* CoPdSn2 (space group No. 164): DFT (r2SCAN) N(E) within ~0.2 eV of EF 0.524 states/eV per atom, mean magnitude of the group velocity on the Fermi surface 6.836 10⁵ m/s
* Ba2LaCu5S6 (space group C2/m), N substituting for S (3-fold site), 1 in 12: r2SCAN+D3(BJ) total magnetization of the cell 1 Bohr magnetons, largest on-site spin moment 0.174 Bohr magnetons
* SrAg9Zn3 (space group P-1), neutral Ag vacancy (14-fold site), 26-atom cell, from the pure elements: DFT (r2SCAN) energy of formation 0.70 eV
* CoVO4 (space group No. 12): hybrid DFT (HSE06) unit-cell parameter a 11.55 Å, lattice constant b 3.655 Å, unit cell dimension c 6.274 Å, crystal density 4.579 g/cc, mean NN distance 1.748 Å, angle β between the conventional lattice vectors a and c 107.9 °
* wurtzite CdSe, Cr atom occupying a Cd lattice site (Cr_Cd), 1 in 18: DFT (r2SCAN) total magnetization of the cell 4 Bohr magnetons, largest on-site spin moment 3.651 Bohr magnetons
* Ti3Co2Cu(110) (space group No. 123), 8.3 Å film: optB86b-vdW magnetic moment 0.00 μ_B/atom
* BaCaSn, (001) thin film, about 10 Å thick, with Pd for the outermost Ba: rVV10 workfunction 3.57 eV
* Ga5N2PAs2(11-20) (space group No. 160), 3.6 Å film: DFT-PBEsol ionization potential (IP) 5.58 eV
* chalcopyrite AgGaS2, B atom occupying a Ga lattice site (B_Ga), 12.5% B: hybrid DFT (HSE06) unit-cell parameter a 5.737 Å, unit cell dimension c 10.21 Å, average of the 4 shortest interatomic distances from the doping site 1.955 Å, relative change in mean atomic volume -3.517 %
* V3Te2 (space group No. 139), atomically thin sheet, 3 layers: HISS+SOC computed VBM–CBM gap 0.00 eV
* SnGe3Si10 (space group No. 8): HISS computed widest gap in the density of states around EF 1.002 eV, computed highest occupied to lowest unoccupied eigenvalue gap 1.002 eV
* Ag2ZrCl6 (space group R-3): hybrid DFT (HSE06) unit-cell parameter a 6.833 Å, unit cell dimension c 17.87 Å, crystal density 3.583 g/cc, mean NN distance 2.505 Å, shortest interatomic contact 2.472 Å
* TaWMo3S10 (space group Cm), sheet, 1 layer: HSE12s computed VBM–CBM gap 0.00 eV
* MgLa2Sn9 (space group P4/mmm): DFT (r2SCAN) unit-cell parameter a 4.778 Å, unit cell dimension c 14.16 Å
* MgCd2Zn2S5 (space group No. 8): DFT-PBEsol lowest Γ-point phonon frequency excluding acoustic modes (imaginary reported as negative) 49.73 1/cm
* IrRhGa8Al2 (space group No. 97): hybrid DFT (HSE06) E_form -0.44 eV/atom
* Mo3Si4Ge2 (space group No. 5): DFT (r2SCAN) (remark: doubtful: the gap is so narrow that the bands may be crossed or inverted) computed VBM–CBM gap 0.06 eV
* RbKCa2Sb2 (space group No. 99), Sr atom occupying a Rb lattice site (Sr_Rb), 1 in 4: BLYP (remark: doubtful: it includes the strain energy of another functional's geometry) substitution energy 0.65 eV
* AgAsO3(110) (space group No. 12), 16.3 Å film: PBEsol+D3(BJ) computed VBM–CBM gap 0.59 eV
* HfTiW14 (space group No. 65), neutral W vacancy (V_W) (site 4 of 6), 32-atom cell: DFT (r2SCAN) N(E) within ~0.4 eV of EF 0.556 states/eV per atom
* Mn2CoSn (space group No. 216), Mo atom occupying a Mn lattice site (Mo_Mn) (next to 4 Co and 4 Mn), 1 in 16: SCAN+rVV10 N(E) within ~0.4 eV of EF 0.828 states/eV per atom, spin polarisation in the vicinity of the Fermi level -42.34 %, total magnetization of the cell 59.8 Bohr magnetons, largest on-site spin moment 3.560 Bohr magnetons
* Ba6Au3AsP2 (space group No. 71): SOGGA11 (remark: doubtful) harmonic mean of the directional hole effective masses 0.228 m_e
* Sn6Ge5Si (space group No. 156): DFT (r2SCAN) N(E) within ~0.4 eV of EF 0.154 states/eV per atom
* MgCu2SiS2Se2 (space group No. 42): PET-OMat-S (machine-learned potential) G_Hill 26.98 GPa, VRH Young's modulus 71.36 GPa, Poisson's ratio νH in the Hill approximation 0.323, polycrystalline longitudinal sound velocity 5.045 km/s, polycrystalline shear wave velocity 2.581 km/s, Debye temperature from elastic constants 314.1 K